formula, case, theory, bismuth–gallium distance for the 4 closest gallium neighbors [Å], force constant k of the Bi–Ga stretch (4 nearest Ga atoms) [eV/Å²]
zinc-blende gallium arsenide, "Bi on the As site, electrically neutral", DFT (PBEsol), 2.64, 6.5